According to r²SCAN+rVV10, Cs$_{4}$PbO$_{3}$(0 0 1) surface in P2$_{1}$, No. 4 (top layer Cs, then 2 Cs, from the bulk band edges) (remark: The ionisation energy lies outside the usual range, so it may be wrong) has an electron affinity of -0.58 eV.